DFT results

PBE0-D3(BJ) gives gaseous Ti(nBu)(NMe2)3 an interatomic distance between the central titanium atom and the carbon atom of the ligand of 2.117 angstrom, an interatomic distance between the central titanium atom and the nitrogen atom of the ligand of 1.889 angstrom, a central Ti atomic charge from intrinsic atomic orbitals of 1.31 e and a net Bader charge on the Ti center of 2.05 e.
PBEsol on r2SCAN+rVV10 geometries gives an unsupported (011) nanosheet comprising 8 cationic layers of m-HfO2 (P21/c) (with 2 H2O taken up on each face per 37 Å² cell) (remark: not checked against measurements) a relative energy (references: bulk monoclinic P21/c and free H2O, 0 K) of 46.2 meV per cation.
scalar-relativistic Hartree-Fock gives a free pair of neutral hydrogen and argon atoms (lowest electronic state found, relative to the separate atoms) (remark: not checked against measurements) an interaction potential at an internuclear distance of 0.05 Å of 3727.6 eV, an interaction potential at an internuclear distance of 0.07 Å of 2391.5 eV, an interaction potential at an internuclear distance of 0.1 Å of 1433.9 eV, an interaction potential at an internuclear distance of 0.125 Å of 1014.5 eV, an interaction potential at an internuclear distance of 0.15 Å of 754.1 eV and an interaction potential at an internuclear distance of 0.2 Å of 463.7 eV.
r2SCAN+rVV10//rev-vdW-DF2 gives SiH2Cl(a) → SiHCl(a) + H(a) on the Si-terminated (112) face of the tetragonal polymorph of WSi2 (remark: the same calculation in rev-vdW-DF2 missed its lab check) a transition-state energy relative to the adsorbed reactant of 0.57 eV.
DFT-HSE06 predicts that the Ti_Zr defect in monoclinic ZrO2 (#14) (in its lowest form at each charge) (remark: the supercell may bias an open shell's anisotropy; not checked against measurements) has a ΔE_f (q = -2, E_F = E_VBM) at a hydrostatic volume change ΔV/V_0 = -1.5% of 59 meV, a ΔE_f (q = -2, E_F = E_VBM) at a hydrostatic volume change ΔV/V_0 = +1.5% of -26 meV, a formation energy at -2% (001) biaxial strain relative to the unstrained crystal, charge state -2, Fermi level at the valence band maximum of 266 meV, a formation energy at +2% (001) biaxial strain relative to the unstrained crystal, charge state -2, Fermi level at the valence band maximum of -196 meV, a formation energy relative to the unstrained crystal at -1% strain under [100] uniaxial stress, charge -2, Fermi energy at the valence band edge of 90 meV and a formation energy relative to the unstrained crystal at +1% strain under [100] uniaxial stress, charge -2, Fermi energy at the valence band edge of -87 meV.
harmonic transition-state theory on r2SCAN+rVV10//rev-vdW-DF2 predicts that the surface reaction CH3C(C)CHC(ads) + O(ads) → CH2C(C)CHC(ads) + OH(ads) on Ru(0001) (remark: the same calculation in rev-vdW-DF2 missed its lab check on barriers) has a log10 of the forward rate constant in site⁻¹ s⁻¹ at 200 °C and unit coverages of -2.6, a log10 of the forward rate constant in site⁻¹ s⁻¹ at 300 °C and unit coverages of 0.0, a log10 of the forward rate constant in site⁻¹ s⁻¹ at 400 °C and unit coverages of 1.9 and a log10 of the backward rate constant in site⁻¹ s⁻¹ at 300 °C and unit coverages of 5.2.
ωB97M-V//ωB97X-D3(BJ) predicts that gaseous WCl2⁻ (quartet, anion of: tungsten dichloride) (remark: a ground state's spin is unsure) has an electronic energy of the sextet state with respect to the quartet state of 0.12 eV.
r2SCAN+rVV10//rev-vdW-DF2 predicts that SiH2Br2* dissociation to SiHBr2* + H* at the (111) surface of molybdenum (remark: not checked against measurements) has a reaction energy for separately adsorbed reactants and products of -2.52 eV.
HSE06 on r2SCAN+rVV10 geometries gives HfO2 in the tetragonal P42/nmc phase with 6.25% scandium and 6.25% tantalum substitution on the cation sublattice (stress-free, one quasi-random Hf28Sc2Ta2O64 cell) (remark: the same calculation in r2SCAN+rVV10 missed its lab check) a ΔE relative to the polar Pca2_1 phase of 71.3 meV per formula unit.
r2SCAN+rVV10 predicts that a shorted thin-film capacitor of wurtzite-structured AlN(0001) with Si-terminated NiSi2(001) as top and bottom electrodes (8 cation planes thick, fluorite-type NiSi2 strained to fit the film, abrupt single-domain model) (remark: not checked against measurements) has a mean out-of-plane polar cation–anion displacement δ_z in the bulk crystal of 0.59 angstrom.
DFT (LDA) gives antipolar orthorhombic (Pbca) Hf0.5Zr0.5O2 with Ge on 6.25% of the cation sites and uncompensated vacancies on 1.56% of the O sites (stress-free, one quasi-random Hf15Zr15Ge2O63 cell) (remark: not checked against measurements) a shortest lattice parameter of the pseudocubic cell of 4.964 angstrom, an intermediate edge length of the pseudocubic cell of 5.020 angstrom and a largest pseudocubic lattice parameter of 5.182 angstrom.
r2SCAN molecular dynamics predicts that one impact of a neutral 5 eV H atom on p(2×2) asymmetric-dimer model of clean Si(100) (incident along the normal, aimed at a point 0.1 Å from the highest Si atom, on a line that passes 0.10 Å from Si at the top and 1.82 Å from Si 1.4 Å below the top, slab at 0 K) (remark: one trajectory, not a mean) has a H projectile depth at deepest penetration (from the topmost host atom, positive downward) of -0.90 angstrom, a closest approach d_min of the incident particle to any Si atom of 0.91 angstrom and a maximum Si recoil energy in the slab of 1.05 eV.
DFT-r2SCAN predicts that the (100) facet of cubic C (#227) (19.6 Å slab, relaxed in the 1×1 cell, cut between atomic planes 0.89 Å apart, for the C atom 1.70 Å below the outermost atom) has a vertical shift from the bulk lattice site (positive towards the vacuum) of -0.01 angstrom, an in-plane shift Δr_∥ from the bulk lattice site of 0.00 angstrom, a Bader charge of 0.01 e, a minimum C-C distance of 1.535 angstrom and an atomic moment μ_at of 0.02 Bohr magnetons.
B2GP-PLYP-D3(BJ)//ωB97X-D3(BJ) predicts that the gas-phase electron-impact dissociative ionization Al(SiH3) + e⁻ → SiH3⁺ + Al + 2e⁻ (remark: not checked against measurements) has a 0 K thermochemical limit for the reaction of 10.40 eV.
HSE06-D3(BJ)//r2SCAN+rVV10 gives the etch step (*Ge)(*GeH)(*Si)Si(OH) + H2O(g) + H2O(g) → (*GeH)(*Si)Si(OH)2 + *GeH + H2O(g) (H2O breaking the Si-Ge back bond, with a second H2O as the proton's relay) on (100) surface of Si0.5Ge0.5 whose dimers each carry OH on silicon and H on germanium, on alternate sides of the row (at the Si that starts bonded to O at 1.66, Si at 2.36, Ge at 2.39 and Ge at 2.47 Å, whose 2.39 Å bond breaks, 1.22 nm² cell) (remark: its k-points omit Γ, so the gap may be too wide; one random arrangement of the alloy) a theoretical pre-reaction bandgap of the thin slab with surface states of 1.89 eV, a highest occupied level of the slab relative to the vacuum level before reaction of -5.00 eV, a vacuum-aligned LUMO level of the starting slab of -3.11 eV, a theoretical band gap of the thin slab at the transition state, including surface states of 1.76 eV, a theoretical thin-slab band gap including surface states after the reaction step and removal of any gaseous product of 2.01 eV and a slab HOMO energy vs. vacuum after reaction, with any gas-phase product removed of -5.01 eV.
r2SCAN+rVV10 gives the (112) surface of anatase (I41/amd) TiO2 (with water at a chemical potential of -1.0 eV from a free molecule's energy at 0 K, lowest termination found) (remark: this method missed its lab check) a surface energy of 0.80 J/m².
ωB97M-V//ωB97X-D3(BJ) predicts that the gas-phase ion-pair formation e⁻ + Fe(C4H6)(CO) → Fe(CO)⁻ + 1,3-C4H6⁺ + e⁻ (ligand: butadiene) (remark: not checked against measurements; spin-contaminated) has a 0 K thermochemical limit for the reaction of 10.12 eV.
LAK on r2SCAN geometries gives an O atom (bonded to 4 In at 2.12 to 2.46 Å) in amorphous phase of In-Ga-Zn-O with 4:2:3 cation stoichiometry (defect-free, quenched sample 2) (remark: such values missed their lab check; a learned potential made the glass) a ¹⁷O C_Q of 4.88 MHz.
r2SCAN+rVV10 gives tetrakis(dimethylamido)hafnium adsorbed on a full inhibitor layer of pivalic acid (bound by tBuCOOH + OH* → C5H9O2* + H2O; 2.8 per nm²) on amorphous SiO2 surface with an OH density of 4.1 nm⁻² (1.45 nm² cell) (remark: not checked against measurements; one patch of a glass that a learned potential made; the slab has a lower form) a ΔE_ads for the molecularly adsorbed state (negative = stable) of -0.73 eV.
unimolecular rate theory on PBE0-D3(BJ) predicts that gaseous WOCl (10 Pa in 100 Pa of N2) (remark: the same calculation in ωB97M-V missed its lab check on main-group rates; spin-orbit coupling is treated only roughly; a ground state's spin is unsure) has an upper bound on the total one-step unimolecular decomposition rate constant, as log10(k/s⁻¹), at 100 °C of -54.4, an upper bound on the total one-step unimolecular decomposition rate constant, as log10(k/s⁻¹), at 200 °C of -40.9, an upper bound on the total one-step unimolecular decomposition rate constant, as log10(k/s⁻¹), at 300 °C of -32.1 and an upper bound on the total one-step unimolecular decomposition rate constant, as log10(k/s⁻¹), at 400 °C of -26.0.
ωB97M-V//ωB97X-D3(BJ) predicts that gaseous Os(OH)4 (name: tetrahydroxoosmium) (remark: not checked against measurements; unsure, as CCSD(T) disagrees; a ground state's spin is unsure) has a vertical ionisation energy (VIE) of 9.17 eV.
r2SCAN+rVV10 predicts that the reaction Ru(tmm)(CO)3 → Ru(tmm)(CO)2* + CO (Ru(tmm)(CO)3 = tricarbonyl(trimethylenemethane)ruthenium) at a full inhibitor layer of (dimethylamino)trimethylsilane (bound by SiMe3(NMe2) + H* → SiC3H9* + C2H7N; 3.4 per nm²), less one molecule per cell, on amorphous InGaZnO4 surface with an OH density of 6.9 nm⁻² (1.16 nm² cell) (remark: not checked against measurements; one patch of a glass that a learned potential made; the slab has a lower form) has a final-state energy with products adsorbed, relative to reactants at infinite separation of 1.58 eV and an energy of the separated products relative to the separated reactants of 1.57 eV.
optB88-vdW//rev-vdW-DF2 gives Ir(PF3)2* decomposition to Ir(PF3)* + PF3* on an Si-terminated IrSi(011) slab with axes labelled so that b < a < c (remark: the same calculation in rev-vdW-DF2 missed its lab check) a transition-state energy relative to the adsorbed reactant of 1.19 eV.
rev-vdW-DF2//r2SCAN+rVV10 gives tetrakis(ethylmethylamido)hafnium adsorbed on a full inhibitor layer of ethanol (bound by EtOH → C2H5O* + ½ H2; 4.7 per nm²), less one molecule per cell, on bare Cu(111) slab (1.48 nm² cell) (remark: not checked against measurements) a ΔE_ads for the molecularly adsorbed state (negative = stable) of -0.82 eV.